DFT results

(001) facet of monoclinic-phase HfO$_{2}$, fluorinated to 7.6 bridging F per nm², C atom (bonded to 3 F and C; C-F 1.31 to 1.42 Å, C-C 1.55 Å) of intact adsorbed hexafluoroacetylacetone (enol), adsorption density 0.95 nm⁻² | PBEsol ΔSCF on r2SCAN+rVV10 geometries (remark: its lab check passed, but had no case like this; one of several forms of this termination; the surface is metastable, as it has a lower form; at best metastable, as a reacted form is lower) | E$_{B}$(C 1s) (adsorbate-free surface E$_{vac}$ = 0, calibrated to one experimental line): 298.20 eV
hydroxylated α-cristobalite SiO$_{2}$(101) (single silanols, 4.9 OH/nm²), C atom (bonded to 3 H and Ga; one of 2 alike) of intact adsorbed GaMe2(OiPr), adsorption density 0.61 nm⁻² | r2SCAN ΔSCF on r2SCAN+rVV10 geometries (remark: its lab check passed, but had no case like this) | E$_{B}$(C 1s) (adsorbate-free surface E$_{vac}$ = 0, calibrated to one experimental line): 289.27 eV